Formula	Symmetry	System	Functional	Remark	Result
CrTiN2	P-3m1, #164	-	r²SCAN	not the ground state	density of states within about 0.4 eV of the Fermi level 0.277 states/eV per atom; spin polarisation near the Fermi level -6.75 %; largest spin moment on one atom 2.643 μB
Al4CuNi2	I4/mmm, #139	-	HSE	-	density of states within about 0.4 eV of the Fermi level 0.294 states/eV per atom
ZnGeAs2	P-4m2, #115	-	DFT-LDA	-	density of states within about 0.4 eV of the Fermi level 0.089 states/eV per atom
Sr2Au4ZnGe3	P-4m2	neutral Ge vacancy (4-fold site), 30-atom cell	r2SCAN+SOC	-	density of states within about 0.4 eV of the Fermi level 0.409 states/eV per atom
RhCoP	P4/nmm	neutral P-on-Co antisite, 24-atom cell	GGA-PBEsol	-	density of states within about 0.4 eV of the Fermi level 0.536 states/eV per atom
In4Sr2Ba3	P-3m1, #164	sodium substitutional on strontium (NaSr), 1 in 8	GGA-PBEsol	-	density of states within about 0.4 eV of the Fermi level 0.744 states/eV per atom
Hf3Ta3NbC7	P1	neutral Hf vacancy (site 3 of 3), 28-atom cell	DFT-LDA	-	density of states within about 0.4 eV of the Fermi level 0.244 states/eV per atom
Fe5Si3	P6_3/mcm, #193	lithium substitutional on iron (LiFe) (15-fold site), 1 in 20	optPBE-vdW	-	density of states within about 0.4 eV of the Fermi level 0.916 states/eV per atom; spin polarisation near the Fermi level -27.39 %; net spin moment of the cell 24.88 μB; largest spin moment on one atom 1.693 μB
Pt5NiAl9	R3, #146	-	r²SCAN	-	density of states within about 0.4 eV of the Fermi level 0.194 states/eV per atom; energy of mixing from Al3Ni2 and Al3Pt2 in the P-3m1 structure 10.28 meV/atom
double perovskite OsCoSr2O6	I4/m, #87	neutral cobalt antisite on the osmium site (CoOs), 40-atom cell	GGA-PBEsol	doubtful	density of states within about 0.4 eV of the Fermi level 0.679 states/eV per atom; spin polarisation near the Fermi level -52.39 %; net spin moment of the cell 9.046 μB; largest spin moment on one atom 2.484 μB
Al3N2As	P3m1, #156	neutral vacant aluminum site (VAl) (site 6 of 6), 36-atom cell	rev-vdW-DF2	-	density of states within about 0.4 eV of the Fermi level 0.112 states/eV per atom
AuBa8N2	P-1, #2	-	HSE	-	density of states within about 0.4 eV of the Fermi level 0.705 states/eV per atom
TiZr2HfN4	P4mm, #99	molybdenum substitutional on zirconium (MoZr) (site 1 of 2), 1 in 8	r2SCAN+D3(BJ)+SOC	-	density of states within about 0.4 eV of the Fermi level 0.359 states/eV per atom
Zn2TiMg	P4/mmm, #123	-	HSEsol	-	density of states within about 0.4 eV of the Fermi level 0.404 states/eV per atom
Ni7PtGe5Si3	Pm, #6	-	GGA-PBEsol	-	density of states within about 0.4 eV of the Fermi level 0.298 states/eV per atom
Pd5TiSb	P4/mmm, #123	cadmium substitutional on antimony (CdSb), 1 in 4	HSE	-	density of states within about 0.4 eV of the Fermi level 0.297 states/eV per atom
ordered PuAs0.25P0.75	Pm-3m, #221	-	PBEsol+SOC	-	density of states within about 0.4 eV of the Fermi level 2.487 states/eV per atom; largest spin moment on one atom 4.392 μB; largest orbital moment on one atom, in size 2.914 μB; energy of mixing from PuAs and PuP in the Fm-3m structure 14.16 meV/atom
VBa2S4	P2_1/m, #11	-	r²SCAN	-	density of states within about 0.4 eV of the Fermi level 0.269 states/eV per atom; spin polarisation near the Fermi level 99.20 %; largest spin moment on one atom 0.981 μB
In2Ag3Au	P3m1, #156	cadmium substitutional on silver (CdAg) (site 4 of 6), 1 in 24	HISS	-	density of states within about 0.4 eV of the Fermi level 0.275 states/eV per atom
SnPdF6	R-3, #148	vanadium substitutional on tin, 1 in 4	GGA-PBEsol	-	density of states within about 0.4 eV of the Fermi level 0.142 states/eV per atom; spin polarisation near the Fermi level -67.68 %; largest spin moment on one atom 1.410 μB
Ir3PtGe4	Pm	-	HSE12s	-	density of states within about 0.4 eV of the Fermi level 0.281 states/eV per atom
Ga5CoSr	P4/mmm, #123	-	SOGGA11	-	density of states within about 0.4 eV of the Fermi level 0.442 states/eV per atom
Nb6WRh	Pm-3	Mn substituting for W, 1 in 4	r2SCAN+rVV10	-	density of states within about 0.4 eV of the Fermi level 0.915 states/eV per atom
La4Sn3	I-43d	Ca substituting for La, 12.5% Ca	r2SCAN+rVV10+SOC	-	density of states within about 0.4 eV of the Fermi level 0.615 states/eV per atom